Computed values

monoclinic BaBiO3 (C2/m), +1% uniaxial strain along [010] | DFT-r2SCAN | longest Bi bond length in the first coordination shell: 2.303 angstrom | mean lateral strain ε_lat: -0.264 %
PtRu3GeSi3 (Pm) | PET-OMat-S (machine-learned potential) | heat of formation: -0.5 eV atom⁻¹
CdZn₂Te₃ (P3m1), under uniaxial strain of -1% in the [1-100] direction | DFT-PBE | wavenumber of the lowest-lying optical phonon at the Brillouin zone centre (negative if imaginary): 30.79 cm^-1
Au₂PdSn (Fm-3m) | DFT-PBEsol | density of electronic states g(E) within roughly 0.2 eV on either side of the Fermi level: 0.476 states/eV per atom | Fermi velocity averaged over the Fermi surface: 7.303 10⁵ m/s